Computed values

When Zr4Cr2Ge5 in Ibam, no. 72 is calculated with r2SCAN, the ΔEf is -0.62 eV per atom.
We ran r2SCAN on Mn5Si in P4/mmm and found that its ΔEf is -0.08 eV per atom.
We ran r²SCAN+rVV10 on CsZnUS3 in Cmcm, no. 63 and found that its ΔEf is -1.49 eV per atom.
We ran r2SCAN on Cr6GaGe in Pm-3, no. 200 and found that its ΔEf is 0.03 eV per atom.
When Lu2HfIr3 in P4/mmm, no. 123 is calculated with r2SCAN, the ΔEf is -1.02 eV per atom.
We ran r²SCAN+rVV10 on Ba3Sn2N2 in P2_1/m, no. 11 and found that its ΔEf is -0.75 eV per atom.
When Tm2Au2In in P4/mbm, no. 127 is calculated with r2SCAN, the ΔEf is -0.94 eV per atom.
We ran r2SCAN on Fe3Pd4Cu in I4/mmm and found that its ΔEf is -0.13 eV per atom.
When Ca4AuSn3 in Pmm2, no. 25 is calculated with r2SCAN, the ΔEf is -0.72 eV per atom.
When FePCl8 in Pbcm, no. 57 is calculated with r²SCAN+U+rVV10, the ΔEf is -0.89 eV per atom.
We ran r²SCAN+U on bandylite (Cu[B(OH)4]Cl) and found that its ΔEf is -1.40 eV per atom.
We ran r2SCAN on CaZn2Al3 in P6/mmm, no. 191 and found that its ΔEf is -0.22 eV per atom.
When PbEuBr4 in R-3m, no. 166 is calculated with r²SCAN+rVV10, the ΔEf is -1.64 eV per atom.
We ran r²SCAN+U+rVV10 on K3MnCl6 in P2_1/c, no. 14 and found that its ΔEf is -1.86 eV per atom.
We ran r2SCAN on Co13Ni16 in I-43m, no. 217 and found that its ΔEf is 0.06 eV per atom.
When MoCr3Ga2C2 in P3m1, no. 156 is calculated with r2SCAN, the ΔEf is -0.12 eV per atom.